First-principles data

crystal	symmetry	method	V/N [A^3/atom]
Rh3SmSi2	P6/mmm	r²SCAN	16.1